{"formula": "Bi₃InTe₄", "sg": "I4/mmm", "xc": "r²SCAN+rVV10", "interband ε2 at 3 eV": 8.2, "interband ε2 at 5 eV": 2.1}
{"formula": "Nb2AuAl3", "sg": "P63/mmc", "xc": "r2SCAN", "interband ε2 at 3 eV": 14, "interband ε2 at 5 eV": 10}
{"formula": "La3Cu8Ga3", "sg": "C2/m", "xc": "r2SCAN", "interband ε2 at 3 eV": 11, "interband ε2 at 5 eV": 7.0}
{"formula": "MnNiPdAl", "sg": "I-4m2", "xc": "r2SCAN", "interband ε2 at 0.5 eV": 18, "interband ε2 at 0.75 eV": 11, "interband ε2 at 1 eV": 13, "interband ε2 at 1.25 eV": 10, "interband ε2 at 1.5 eV": 9.6, "interband ε2 at 2 eV": 12}